{"formula": "Al(CH₃)₂Cl* → Al(CH₃)Cl* + CH₃* on Cl-precovered (7.5 nm⁻²) Al/Ni-terminated NiAl(110)", "case": "in-plane cell area 0.94 nm²", "xc": "harmonic transition-state theory on optB88-vdW//rev-vdW-DF2", "remark": "the same calculation in rev-vdW-DF2 missed its lab check on clean surfaces' barriers; only an estimate, as no saddle converged; may be too fast, as any rise to the separated fragments isn't counted", "log10(s_r) at 300 °C, with s_r the reactive sticking coefficient without blocking by the layer": -10.8}
{"formula": "the reaction Si2Cl6* → 2 SiCl3* on Si-terminated TaSi2(10-12) precovered with 6.5 CH3 per nm²", "case": "1.53 nm² cell", "xc": "harmonic transition-state theory on RPBE//rev-vdW-DF2", "remark": "the surface itself rearranges; the barrier may be too low, as DFT didn't follow the whole path; may be too fast, as any rise to the separated fragments isn't counted", "log10(s_r) at 300 °C, with s_r the reactive sticking coefficient without blocking by the layer": -27.4}
{"formula": "the reaction MoO2Cl2* → MoOCl2* + O* on Mo(321) precovered with 12.6 NH per nm²", "case": "1.11 nm² cell", "xc": "harmonic transition-state theory on r2SCAN+rVV10//rev-vdW-DF2", "remark": "the same calculation in rev-vdW-DF2 missed its lab check on clean surfaces' barriers; the barrier may be far too high, as the path may not begin at the reactant's lowest pose; the layer rearranges into a higher form than its reference, and a lower one may exist; the barrier may be far too high, as the top wasn't joined to the reactant; no saddle, as the path falls straight to the products; may be too fast, as any rise to the separated fragments isn't counted", "log10(s_r) at 300 °C, with s_r the reactive sticking coefficient without blocking by the layer": 0.0}
{"formula": "Ir(acac)(CO)₂(a) → Ir(CO)₂(a) + acac(a) on Al-covered Ir(211), 4.4 Al per nm²", "case": "1.82 nm² cell, acac: acetylacetonate", "xc": "harmonic transition-state theory on rev-vdW-DF2", "remark": "this method missed its lab check on clean surfaces' barriers; no saddle, as the path falls straight to the products; may be too fast, as any rise to the separated fragments isn't counted", "log₁₀ of the surface reaction probability per collision from the gas phase at 300 °C": 0.0}
{"formula": "reaction Si2H6* → SiH3SiH2* + H* on Si-terminated IrSi(011) (axes b < a < c) precovered with 4.4 PF3 per nm²", "case": "in-plane cell area 1.57 nm²", "xc": "harmonic transition-state theory on r2SCAN+rVV10//rev-vdW-DF2", "remark": "the same calculation in rev-vdW-DF2 missed its lab check on clean surfaces' barriers; the saddle has no imaginary mode on a rigid slab; any barrier to entering the layer is left out", "log10(s_r) at 300 °C, with s_r the reactive sticking coefficient without blocking by the layer": -2.1}
{"formula": "reaction Cu(Me-amd)* → Cu(CH3NC(CH3)NCH2)* + H* on Al-terminated θ-CuAl2(001) precovered with 15.7 Al per nm²", "case": "1.46 nm² cell, Me-amd: N,N'-dimethylacetamidinate", "xc": "harmonic transition-state theory on optB88-vdW//rev-vdW-DF2", "remark": "the same calculation in rev-vdW-DF2 missed its lab check on clean surfaces' barriers; the surface itself rearranges; no saddle was found on the path; may be too fast, as any rise to the separated fragments isn't counted", "log₁₀ of the surface reaction probability per collision from the gas phase at 300 °C": 0.0}
{"formula": "the reaction BH3* → BH2* + H* on Ru(0001) precovered with 6.9 Cl per nm²", "case": "1.02 nm² cell", "xc": "harmonic transition-state theory on r2SCAN+rVV10//rev-vdW-DF2", "remark": "the same calculation in rev-vdW-DF2 missed its lab check on clean surfaces' barriers; the saddle has no imaginary mode on a rigid slab; any barrier to entering the layer is left out; the saddle is mainly another motion than the bond's breaking", "log10(s_r) at 300 °C, with s_r the reactive sticking coefficient without blocking by the layer": 0.0}
{"formula": "WO₂Cl₂* → WOCl₂* + O* over Si-terminated tetragonal WSi₂(112) in the presence of 4.8 CH₃ per nm²", "case": "in-plane cell area 1.24 nm²", "xc": "harmonic transition-state theory on r2SCAN+rVV10//rev-vdW-DF2", "remark": "the same calculation in rev-vdW-DF2 missed its lab check on clean surfaces' barriers; the saddle has no imaginary mode on a rigid slab; the surface itself rearranges; the layer rearranges into a higher form than its reference, and a lower one may exist; may be too fast, as any rise to the separated fragments isn't counted", "log10(s_r) at 300 °C, with s_r the reactive sticking coefficient without blocking by the layer": 0.0}
{"formula": "reaction Mo((CH3)3CN)2(N(CH3)2)2* → Mo((CH3)3CN)2(N(CH3)2)* + N(CH3)2* on Si-terminated tetragonal MoSi2(112) precovered with 1.8 (CH3)3CN per nm²", "case": "in-plane cell area 1.65 nm²", "xc": "harmonic transition-state theory on rev-vdW-DF2", "remark": "this method missed its lab check on clean surfaces' barriers; the barrier may be far too high, as the path may not begin at the reactant's lowest pose; the surface itself rearranges; the layer rearranges into a higher form than its reference, and a lower one may exist; may be too fast, as any rise to the separated fragments isn't counted", "log10(s_r) at 300 °C, with s_r the reactive sticking coefficient without blocking by the layer": -9.5}
{"formula": "the reaction IrCl(CO)3* → IrCl(CO)2* + CO* on Al/Ir-terminated IrAl(110) precovered with 5.9 Cl per nm²", "case": "1.02 nm² cell", "xc": "harmonic transition-state theory on r2SCAN+rVV10//rev-vdW-DF2", "remark": "the same calculation in rev-vdW-DF2 missed its lab check on clean surfaces' barriers; the surface itself rearranges; the layer rearranges into a higher form than its reference, and a lower one may exist; may be too fast, as any rise to the separated fragments isn't counted; further bonds break past the saddle", "log10(s_r) at 300 °C, with s_r the reactive sticking coefficient without blocking by the layer": 0.0}
{"formula": "reaction Rh(EtCp)(cod)* → Rh(cod)* + (EtCp)* on Rh(211) precovered with 7.9 O per nm²", "case": "1.78 nm² cell, cod: 1,5-cyclooctadiene", "xc": "harmonic transition-state theory on RPBE//rev-vdW-DF2", "remark": "any barrier to entering the layer is left out; may be too fast, as any rise to the separated fragments isn't counted", "log10(s_r) at 300 °C, with s_r the reactive sticking coefficient without blocking by the layer": -20.5}
{"formula": "reaction Ni(CH2CHCH2)(Cp)* → Ni(CH2CHCH)(Cp)* + H* on Ni/Si-terminated NiSi(111) precovered with 2.6 H per nm²", "case": "in-plane cell area 1.16 nm²", "xc": "harmonic transition-state theory on RPBE//rev-vdW-DF2", "remark": "the surface itself rearranges; the layer rearranges into a higher form than its reference, and a lower one may exist; may be too fast, as any rise to the separated fragments isn't counted", "log10(s_r) at 300 °C, with s_r the reactive sticking coefficient without blocking by the layer": -18.4}
{"formula": "reaction CoCp2* → Co(cyclo[CCHCHCHCH])(Cp)* + H* on Co/Si-terminated CoSi(100) precovered with 1.9 (Cp) per nm²", "case": "in-plane cell area 1.56 nm²", "xc": "harmonic transition-state theory on rev-vdW-DF2", "remark": "this method missed its lab check on clean surfaces' barriers; any barrier to entering the layer is left out; may be too fast, as any rise to the separated fragments isn't counted", "log10(s_r) at 300 °C, with s_r the reactive sticking coefficient without blocking by the layer": 0.0}